Simulation summary

Compound	Case	Functional	Remark	Result
Mn substituting for Co at the coincidence interface of B20 CoSi(001) with Ti-terminated TiN(111)	areal solute density 1/1.15 nm⁻², commensurate 6:15 surface cells, θ = 0°, ε(TiN) = 1.5%, -2.4%	RPBE	the same calculation in r2SCAN missed its lab check; an idealized interface, with no sites tried inside the TiN; the interface was relaxed in a higher electronic state; the conductor would break within itself first	Rice-Wang change in the work of separation per solute atom (negative if embrittling) (solute on the CoSi fracture surface) 0.17 eV
nitrogen impurity at the CSL Σ5 (210)[001] symmetric tilt boundary in fcc silver	1 solute atom per 0.75 nm²	RPBE	only its sign in r2SCAN was checked against measurements	Rice-Wang change in the work of separation per solute atom (negative if embrittling) (solute at its most stable site on either fracture surface) -0.17 eV
In-doped Σ19 (116)[1-10] symmetric tilt grain boundary in bcc Mo	1 solute atom per 0.61 nm²	r²SCAN	only its sign was checked against measurements	Rice-Wang change in the work of separation per solute atom (negative if embrittling) (solute at its most stable site on either fracture surface) -1.53 eV; change in the work of separation per area (solute at its most stable site on either fracture surface) -0.40 J/m²
Y at the Σ5 (310)[001] symmetric tilt grain boundary in fcc Cu	one solute atom per 0.81 nm²	GGA-PBEsol	only its sign in r2SCAN was checked against measurements	Rice-Wang change in the work of separation per solute atom (negative if embrittling) (solute left where the cleavage finds it) 0.32 eV
Rh (fcc) sigma-3 (112)[1-10] symmetric tilt grain boundary containing Ag	1 solute atom per 0.71 nm²	RPBE	only its sign in r2SCAN was checked against measurements	Rice-Wang change in the work of separation per solute atom (negative if embrittling) (solute at its most stable site on either fracture surface) -1.09 eV
Ar at the coincidence interface of Mo(110) with bcc Ta(110)	one solute atom per 0.63 nm², matched at 9:8 surface cells, rotated by 19.5°, Ta strained by 1.1% and 1.1%	r²SCAN	this method missed its lab check; an idealized interface, with no sites tried inside the Ta; an atom of the conductor has entered the other material	Rice-Wang change in the work of separation per solute atom (negative if embrittling) (solute on the Ta fracture surface) -8.28 eV; change in the work of separation per area (solute on the Ta fracture surface) -2.10 J/m²
sulfur at the (20-21)[1-210] symmetric tilt grain boundary in hcp ruthenium	1 solute atom per 0.72 nm²	RPBE	only its sign in r2SCAN was checked against measurements	Rice-Wang change in the work of separation per solute atom (negative if embrittling) (solute at its most stable site on either fracture surface) -3.39 eV
Mg_Si at the CoSi2(111) (Si-terminated)/TaN(0001) (WC-type, Ta-terminated) coincidence interface	areal solute density 1/0.86 nm⁻², commensurate 7:12 surface cells, θ = 10.9°, ε(TaN) = -2.2%, -2.2%	GGA-PBEsol	the same calculation in r2SCAN missed its lab check; an idealized interface, with no sites tried inside the TaN; the conductor would break within itself first	Rice-Wang change in the work of separation per solute atom (negative if embrittling) (solute on the CoSi2 fracture surface) -0.20 eV
zinc substituted for nickel at the (011) twin boundary in MnP-structured NiSi	1 solute atom per 0.66 nm²	GGA-PBEsol	not checked against measurements	Rice-Wang change in the work of separation per solute atom (negative if embrittling) (solute left where the cleavage finds it) -0.51 eV
B at the bcc W Σ3(110) twist grain boundary	1 solute atom per 0.85 nm²	RPBE	only its sign in r2SCAN was checked against measurements	Rice-Wang change in the work of separation per solute atom (negative if embrittling) (solute at its most stable site on either fracture surface) -0.77 eV
Cu at the coincidence interface of Mo(110) with N-terminated wurtzite AlN(000-1)	one solute atom per 0.84 nm², matched at 6:5 surface cells, rotated by 19.5°, AlN strained by 1.4% and -0.6%	RPBE	the same calculation in r2SCAN missed its lab check; an idealized interface, with no sites tried inside the AlN	Rice-Wang change in the work of separation per solute atom (negative if embrittling) (solute on the Mo fracture surface) -0.01 eV
Al-site Ge at the [1-10] symmetric tilt Σ3 (111) grain boundary in CsCl-type RuAl	1 solute atom per 0.62 nm²	GGA-PBEsol	not checked against measurements; the fracture surfaces are metastable	Rice-Wang change in the work of separation per solute atom (negative if embrittling) (solute at its most stable site on either fracture surface) -0.63 eV